Relaxed structures from a DFT study of Zn on Ga's site at the perfect basal screw dislocation in GaN (P63mc)

They can include metastable forms and reference structures, such as a clean host or a free molecule. Learned potentials proposed many of the starting structures, and made any amorphous part.

The defect in the dipole's cell (Ga287N288Zn, charge +1, net moment 2 μB), relaxed in r2SCAN:
576
Lattice="16.6421 -15.5336 1.5917 16.5744 15.5336 -1.592 0 0 12.7345" pbc="T T T"
N 23.265 7.454 -0.682
Ga 10.366 8.083 -0.63
N 12.207 7.451 -0.477
Ga 21.43 8.095 -0.514
N 21.434 10.048 -0.496
Ga 12.21 10.67 -0.492
N 21.431 4.873 -0.396
Ga 12.221 5.5 -0.418
N 17.738 7.458 -0.407
Ga 15.899 8.092 -0.4
N 15.899 10.042 -0.406
Ga 17.739 10.681 -0.4
N 15.907 4.865 -0.312
Ga 17.742 5.509 -0.32
N 17.733 12.632 -0.327
Ga 15.895 13.267 -0.305
N 12.206 2.263 -0.182
Ga 21.38 2.921 -0.2
N 17.728 2.274 -0.129
Ga 15.896 2.916 -0.142
N 15.93 -0.317 0.141
Ga 17.759 0.327 0.12
N 21.43 -0.338 0.222
Ga 12.241 0.317 0.184
N 3.859 2.275 0.204
Ga 29.728 2.918 0.179
N 17.77 -2.904 0.327
Ga 15.931 -2.268 0.302
Ga 23.233 0.335 0.317
N 25.984 2.25 0.336
N 12.246 -2.915 0.391
Ga 21.454 -2.281 0.427
N 10.43 -0.322 0.378
Ga 10.413 -2.268 0.534
N 23.296 -2.897 0.633
Ga 7.608 2.903 0.557
N 7.614 4.852 0.609
Ga 26.042 5.496 0.627
N 10.405 -5.495 0.653
Ga 23.308 -4.852 0.657
N 27.012 -5.498 0.935
Ga 6.7 -4.848 0.937
N 9.432 7.442 0.948
Ga 24.2 8.09 0.886
N 6.69 -2.892 0.963
N 24.218 4.852 0.989
Ga 9.444 5.489 0.963
Ga 27.018 -2.268 1.053
Ga 24.196 2.902 1.071
N 20.5 7.462 1.093
Ga 13.136 8.087 1.122
N 13.137 10.036 1.104
Ga 20.504 10.681 1.112
N 28.851 -2.915 1.195
Ga 4.853 -2.27 1.172
N 27.029 -0.321 1.2
N 9.394 2.247 1.243
N 13.149 4.859 1.198
Ga 20.5 5.514 1.194
N 14.976 7.454 1.192
Ga 18.661 8.096 1.178
N 18.663 10.046 1.184
Ga 14.976 10.675 1.187
Ga 6.644 0.349 1.315
N 18.663 4.872 1.28
Ga 14.984 5.503 1.266
N 14.974 12.625 1.271
Ga 18.658 13.268 1.273
N 4.837 -0.319 1.386
N 32.532 -0.316 1.444
Ga 28.842 0.319 1.399
N 20.446 2.269 1.421
Ga 13.138 2.913 1.4
Ga 1.146 0.328 1.473
N 14.971 2.271 1.466
Ga 18.634 2.922 1.451
N 14.986 -13.262 1.709
Ga 18.678 -12.612 1.745
N 18.678 -0.32 1.741
Ga 15.001 0.322 1.716
N 13.176 -0.321 1.79
Ga 20.5 0.333 1.763
N 28.805 2.264 1.761
Ga 4.793 2.926 1.835
N 18.698 -10.662 1.907
Ga 15.013 -10.029 1.913
N 15.009 -2.908 1.909
Ga 18.689 -2.269 1.914
Ga 26.981 2.913 1.932
N 13.176 -10.673 1.977
Ga 20.534 -10.022 1.996
N 15.008 -8.08 1.99
Ga 18.694 -7.44 2.007
N 18.696 -5.49 2.001
Ga 15.01 -4.858 1.994
N 20.527 -2.908 2.02
Ga 13.171 -2.272 1.957
N 24.287 -0.316 2.033
Ga 9.444 0.318 1.962
N 6.591 2.243 2.021
N 20.534 -8.073 2.094
Ga 13.168 -7.445 2.058
N 13.172 -5.496 2.075
Ga 20.536 -4.859 2.076
N 9.463 -8.087 2.232
N 9.464 -2.903 2.166
Ga 24.245 -2.261 2.236
N 26.995 4.853 2.173
Ga 6.663 5.488 2.19
Ga 24.236 -7.451 2.3
N 24.242 -5.495 2.27
Ga 9.472 -4.854 2.258
N 7.634 -5.489 2.508
Ga 26.08 -4.859 2.515
Ga 7.639 -2.256 2.545
N 23.268 7.445 2.499
N 26.07 -2.908 2.603
N 10.39 4.85 2.595
Ga 23.269 5.492 2.59
Ga 10.367 8.081 2.554
N 12.208 7.449 2.706
Ga 21.431 8.094 2.669
N 21.435 10.046 2.688
Ga 12.211 10.667 2.691
N 3.921 -2.9 2.763
Ga 29.779 -2.272 2.813
N 7.687 -0.311 2.756
Ga 26.049 0.319 2.804
N 23.193 2.239 2.794
Ga 10.38 2.907 2.833
N 21.43 4.874 2.784
Ga 12.222 5.499 2.766
N 17.738 7.459 2.778
Ga 15.899 8.092 2.784
N 15.9 10.041 2.778
Ga 17.739 10.68 2.784
N 15.906 4.865 2.873
Ga 17.741 5.51 2.866
N 17.735 12.631 2.857
Ga 15.897 13.265 2.879
N 2.076 -0.315 3.039
N 29.782 -0.322 2.972
Ga 3.9 0.339 3.026
N 12.207 2.263 3.003
Ga 15.89 2.916 3.046
Ga 21.398 2.923 2.959
Ga 31.608 0.322 3.054
N 17.718 2.274 3.065
N 17.752 -13.259 3.313
Ga 15.92 -12.617 3.318
N 15.925 -0.318 3.327
Ga 17.753 0.327 3.307
N 21.443 -0.323 3.4
Ga 12.241 0.317 3.368
N 3.859 2.275 3.386
Ga 29.745 2.915 3.361
N 15.936 -10.669 3.491
Ga 17.773 -10.025 3.504
N 17.767 -2.904 3.514
Ga 15.929 -2.268 3.487
Ga 23.25 0.348 3.48
N 25.999 2.248 3.519
N 21.464 -10.658 3.589
Ga 12.251 -10.03 3.595
N 17.771 -8.076 3.592
Ga 15.931 -7.442 3.582
N 15.933 -5.492 3.587
Ga 17.772 -4.855 3.584
N 12.246 -2.915 3.575
Ga 21.46 -2.274 3.608
N 10.43 -0.322 3.562
N 12.24 -8.081 3.656
Ga 21.465 -7.444 3.701
N 21.469 -5.492 3.683
Ga 12.244 -4.863 3.672
Ga 10.413 -2.268 3.718
Ga 7.608 2.903 3.74
Ga 10.399 -7.447 3.809
N 10.404 -5.496 3.836
Ga 23.308 -4.853 3.84
N 23.297 -2.897 3.816
N 7.614 4.852 3.792
Ga 26.052 5.495 3.808
N 23.303 -8.092 3.87
N 27.013 -5.501 4.118
Ga 6.7 -4.846 4.122
N 6.69 -2.891 4.147
Ga 9.444 5.489 4.146
N 9.432 7.441 4.132
Ga 24.203 8.088 4.068
Ga 27.021 -2.272 4.233
Ga 24.22 2.907 4.239
N 24.225 4.856 4.171
N 20.502 7.462 4.276
Ga 13.136 8.085 4.306
N 13.139 10.034 4.288
Ga 20.504 10.68 4.296
N 28.854 -2.919 4.378
Ga 4.853 -2.27 4.356
N 27.039 -0.326 4.38
N 9.394 2.247 4.426
N 13.149 4.859 4.383
Ga 20.503 5.514 4.378
N 14.976 7.453 4.376
Ga 18.662 8.096 4.362
N 18.664 10.046 4.368
Ga 14.977 10.674 4.371
Ga 6.643 0.349 4.499
N 18.667 4.872 4.463
Ga 14.985 5.503 4.452
N 14.976 12.624 4.455
Ga 18.658 13.267 4.457
N 4.836 -0.318 4.57
N 32.537 -0.318 4.628
Ga 28.851 0.316 4.579
N 20.47 2.273 4.593
Ga 13.138 2.913 4.586
Ga 18.648 2.922 4.63
Ga 1.149 0.328 4.657
N 14.971 2.271 4.655
N 15.001 -13.263 4.895
Ga 18.678 -12.612 4.927
N 18.686 -0.316 4.923
Ga 15.001 0.322 4.902
Ga 20.51 0.337 4.944
N 28.818 2.261 4.942
N 13.176 -0.321 4.976
Ga 4.792 2.925 5.019
N 18.697 -10.662 5.09
Ga 15.016 -10.029 5.097
N 15.009 -2.907 5.095
Ga 13.171 -2.271 5.141
Ga 18.692 -2.267 5.097
Ga 9.444 0.318 5.146
Ga 26.995 2.912 5.104
N 13.181 -10.673 5.16
Ga 20.534 -10.022 5.179
N 15.009 -8.079 5.174
Ga 13.169 -7.444 5.241
Ga 18.694 -7.439 5.19
N 18.698 -5.488 5.185
Ga 15.01 -4.857 5.178
N 20.53 -2.903 5.202
N 24.294 -0.314 5.21
N 6.59 2.243 5.205
N 20.534 -8.073 5.278
N 13.172 -5.496 5.259
Ga 20.538 -4.856 5.258
N 9.465 -8.087 5.415
Ga 9.472 -4.855 5.441
N 9.464 -2.903 5.35
Ga 24.248 -2.26 5.415
N 27.001 4.852 5.356
Ga 6.663 5.488 5.374
Ga 24.236 -7.452 5.483
N 24.242 -5.497 5.452
N 7.635 -5.49 5.691
Ga 26.08 -4.862 5.696
Ga 7.639 -2.256 5.729
N 23.27 7.447 5.681
Ga 10.366 8.081 5.737
N 26.071 -2.911 5.782
N 10.39 4.85 5.779
Ga 23.276 5.495 5.773
N 3.921 -2.901 5.947
N 7.686 -0.31 5.94
N 12.207 7.45 5.891
Ga 21.433 8.094 5.853
N 21.436 10.046 5.871
Ga 12.212 10.665 5.874
Ga 29.782 -2.276 5.994
Ga 26.057 0.318 5.972
N 23.21 2.243 5.955
Ga 10.38 2.908 6.016
N 21.436 4.877 5.967
Ga 12.222 5.5 5.951
Ga 17.746 5.509 6.05
N 17.74 7.458 5.961
Ga 15.9 8.091 5.968
N 15.9 10.041 5.962
Ga 17.739 10.68 5.968
N 17.734 12.631 6.041
Ga 21.415 2.928 6.136
N 15.91 4.864 6.057
Ga 15.896 13.265 6.063
N 2.076 -0.315 6.225
N 29.789 -0.326 6.154
Ga 3.9 0.339 6.211
Ga 31.613 0.321 6.237
N 12.206 2.263 6.187
N 17.736 2.275 6.249
Ga 15.9 2.916 6.231
N 17.759 -13.259 6.497
Ga 15.93 -12.617 6.501
N 15.932 -0.316 6.511
Ga 17.762 0.328 6.492
Ga 29.76 2.915 6.535
N 21.452 -0.319 6.582
Ga 12.241 0.318 6.552
N 3.86 2.275 6.571
N 15.939 -10.668 6.675
Ga 17.775 -10.024 6.688
N 17.771 -2.901 6.698
Ga 15.931 -2.267 6.671
N 10.429 -0.322 6.746
Ga 23.258 0.35 6.657
N 26.012 2.247 6.691
N 21.464 -10.658 6.772
Ga 12.257 -10.03 6.777
N 12.242 -8.081 6.84
N 17.772 -8.075 6.775
Ga 15.932 -7.441 6.765
N 15.935 -5.491 6.771
Ga 17.774 -4.853 6.768
N 12.246 -2.915 6.759
Ga 21.463 -2.271 6.791
Ga 21.464 -7.443 6.885
N 21.469 -5.49 6.867
Ga 12.245 -4.863 6.856
Ga 10.413 -2.268 6.901
Ga 7.607 2.903 6.924
Ga 10.401 -7.448 6.993
N 10.405 -5.496 7.02
Ga 23.308 -4.854 7.022
N 23.299 -2.898 6.996
N 7.614 4.852 6.976
Ga 26.056 5.492 6.99
N 23.302 -8.091 7.054
N 27.013 -5.5 7.302
Ga 6.7 -4.846 7.304
N 6.69 -2.891 7.331
Ga 9.444 5.489 7.33
N 9.432 7.442 7.316
Ga 24.204 8.09 7.25
Ga 27.024 -2.282 7.408
Ga 24.236 2.91 7.415
N 24.229 4.858 7.35
Ga 4.853 -2.27 7.54
N 27.047 -0.337 7.547
N 20.503 7.461 7.46
Ga 13.136 8.086 7.49
Ga 18.663 8.096 7.545
N 13.137 10.036 7.474
Ga 20.505 10.681 7.479
N 28.856 -2.921 7.561
N 9.393 2.248 7.61
N 13.15 4.86 7.566
N 18.673 4.871 7.648
Ga 14.985 5.503 7.634
Ga 20.51 5.514 7.562
N 14.976 7.453 7.56
N 18.664 10.046 7.551
Ga 14.976 10.675 7.555
N 14.973 12.625 7.64
Ga 18.658 13.268 7.641
Ga 6.643 0.349 7.683
N 4.837 -0.319 7.754
N 32.534 -0.318 7.815
Ga 1.147 0.328 7.842
Ga 28.859 0.309 7.757
N 14.972 2.271 7.835
N 20.5 2.277 7.781
Ga 13.14 2.913 7.768
Ga 18.663 2.923 7.818
N 15.011 -13.265 8.078
Ga 18.678 -12.612 8.113
N 18.698 -0.312 8.108
Ga 15.003 0.323 8.084
Ga 20.526 0.338 8.133
N 28.842 2.255 8.115
N 13.177 -0.321 8.158
Ga 4.793 2.925 8.203
N 13.184 -10.673 8.344
N 18.698 -10.662 8.274
Ga 15.018 -10.028 8.281
N 15.01 -2.907 8.277
Ga 13.172 -2.271 8.324
Ga 18.696 -2.264 8.281
Ga 9.443 0.318 8.33
Ga 27.032 2.901 8.255
Ga 20.534 -10.022 8.363
N 15.01 -8.079 8.357
Ga 13.17 -7.445 8.425
Ga 18.695 -7.438 8.374
N 13.173 -5.496 8.442
N 18.7 -5.486 8.368
Ga 15.01 -4.857 8.361
Ga 20.54 -4.853 8.443
N 20.536 -2.897 8.386
N 24.291 -0.326 8.393
N 6.59 2.243 8.389
N 20.534 -8.073 8.461
N 9.464 -2.902 8.534
N 27 4.839 8.539
N 9.468 -8.089 8.599
N 24.242 -5.494 8.637
Ga 9.473 -4.854 8.624
Ga 24.242 -2.269 8.599
Ga 6.663 5.488 8.557
Ga 24.236 -7.451 8.667
N 7.636 -5.489 8.874
Ga 26.08 -4.861 8.881
Ga 7.639 -2.256 8.912
N 23.269 7.452 8.86
Ga 10.366 8.082 8.921
N 26.072 -2.906 8.966
N 10.39 4.85 8.962
Ga 23.286 5.495 8.961
Ga 21.434 8.095 9.036
N 3.921 -2.901 9.131
N 7.686 -0.311 9.124
Ga 26.053 0.271 9.123
N 23.262 2.231 9.106
Ga 12.221 5.5 9.134
N 12.206 7.451 9.074
N 17.739 7.458 9.144
N 15.9 10.042 9.146
N 21.436 10.047 9.055
Ga 12.209 10.669 9.058
Ga 29.778 -2.274 9.18
Ga 10.38 2.908 9.199
N 15.909 4.865 9.24
N 21.442 4.878 9.153
Ga 17.745 5.509 9.232
Ga 15.899 8.092 9.151
Ga 17.739 10.68 9.152
N 17.733 12.631 9.224
Ga 15.895 13.266 9.247
N 29.778 -0.324 9.344
Ga 21.444 2.935 9.333
N 2.075 -0.315 9.409
Ga 3.9 0.339 9.395
Ga 31.606 0.321 9.423
N 12.206 2.263 9.369
N 17.732 2.275 9.424
Ga 15.899 2.916 9.411
N 17.756 -13.259 9.683
Ga 15.926 -12.618 9.689
N 15.933 -0.316 9.692
Ga 12.241 0.318 9.735
Ga 17.762 0.328 9.672
Ga 29.743 2.915 9.731
N 21.473 -0.307 9.77
N 26.072 2.174 9.822
N 3.859 2.275 9.755
N 15.938 -10.669 9.86
Ga 17.774 -10.025 9.872
Ga 15.932 -7.441 9.949
N 12.246 -2.915 9.942
N 17.771 -2.901 9.879
Ga 15.932 -2.267 9.853
N 10.43 -0.322 9.93
Ga 23.293 0.362 9.867
N 21.464 -10.657 9.956
Ga 12.256 -10.032 9.961
N 12.241 -8.083 10.023
N 17.772 -8.075 9.959
N 15.935 -5.491 9.955
N 21.471 -5.491 10.049
Ga 12.245 -4.863 10.039
Ga 17.774 -4.853 9.951
Ga 21.469 -2.265 9.978
Ga 21.465 -7.444 10.068
Ga 10.413 -2.268 10.085
Ga 7.607 2.903 10.107
N 23.303 -8.091 10.238
Ga 10.402 -7.446 10.176
N 10.406 -5.494 10.203
Ga 23.309 -4.853 10.209
N 23.302 -2.897 10.184
N 7.614 4.852 10.159
Ga 26.039 5.495 10.17
Ga 24.202 8.084 10.435
N 27.011 -5.498 10.487
Ga 6.701 -4.848 10.488
N 6.69 -2.892 10.514
N 24.225 4.895 10.537
Ga 9.444 5.489 10.514
N 9.432 7.442 10.499
Ga 27.014 -2.273 10.6
N 20.502 7.461 10.642
N 28.848 -2.913 10.746
Ga 4.853 -2.271 10.723
N 27.023 -0.312 10.748
N 13.149 4.86 10.749
Ga 20.506 5.512 10.747
N 14.975 7.454 10.743
Ga 13.135 8.088 10.673
Ga 18.663 8.095 10.728
N 13.136 10.038 10.655
N 18.664 10.046 10.735
Ga 14.975 10.676 10.738
Ga 20.504 10.681 10.662
N 9.393 2.247 10.793
Zn 24.129 2.915 10.756
N 18.669 4.872 10.83
Ga 14.985 5.504 10.817
N 14.971 12.627 10.822
Ga 18.657 13.268 10.824
N 4.837 -0.319 10.938
Ga 6.643 0.349 10.866
Ga 28.838 0.318 10.946
N 32.533 -0.317 10.998
Ga 1.146 0.328 11.025
N 14.971 2.271 11.016
N 20.484 2.277 10.951
Ga 13.139 2.913 10.951
Ga 18.656 2.922 10.993
N 14.998 -13.264 11.267
Ga 18.678 -12.612 11.298
N 13.177 -0.321 11.341
N 18.693 -0.314 11.288
Ga 15.002 0.322 11.266
Ga 20.52 0.338 11.312
N 28.774 2.267 11.301
Ga 4.793 2.925 11.387
N 13.18 -10.675 11.53
N 18.698 -10.662 11.458
Ga 15.016 -10.029 11.465
Ga 20.534 -10.022 11.547
N 15.008 -8.08 11.54
Ga 15.01 -4.858 11.545
N 15.01 -2.907 11.46
Ga 13.172 -2.271 11.508
Ga 18.695 -2.266 11.463
Ga 9.444 0.318 11.513
Ga 26.945 2.935 11.497
N 20.534 -8.073 11.645
Ga 13.169 -7.445 11.608
Ga 18.694 -7.439 11.558
N 13.172 -5.497 11.626
N 18.698 -5.489 11.551
Ga 20.538 -4.857 11.624
N 20.532 -2.905 11.563
N 24.283 -0.31 11.593
N 6.59 2.243 11.572
N 9.463 -2.904 11.717
N 26.991 4.859 11.724
Ga 6.663 5.488 11.741
N 9.47 -8.083 11.779
N 24.243 -5.494 11.821
Ga 9.472 -4.856 11.808
Ga 24.243 -2.258 11.788
Ga 24.236 -7.451 11.851
N 7.635 -5.491 12.058
Ga 26.079 -4.858 12.066
Ga 7.639 -2.256 12.096
N 10.39 4.85 12.145
Ga 23.273 5.495 12.134
N 26.069 -2.902 12.153
N 3.921 -2.9 12.314
N 7.687 -0.311 12.307
Ga 29.776 -2.269 12.364
Ga 26.036 0.322 12.36
N 23.135 2.198 12.419
Ga 10.38 2.907 12.383
N 29.774 -0.317 12.523
N 2.075 -0.315 12.591
Ga 3.9 0.339 12.578
Ga 31.603 0.323 12.605
N 17.754 -13.259 12.867
Ga 15.923 -12.617 12.873
N 15.937 -10.668 13.044
N 21.464 -10.658 13.14
Ga 12.252 -10.029 13.143
Ga 17.773 -10.025 13.056
N 17.771 -8.076 13.142
Ga 15.931 -7.442 13.133
N 15.934 -5.492 13.138
Ga 17.773 -4.855 13.134
N 12.24 -8.082 13.207
N 21.469 -5.491 13.233
Ga 12.244 -4.864 13.223
Ga 21.465 -7.444 13.252
N 23.303 -8.091 13.421
Ga 10.399 -7.448 13.36
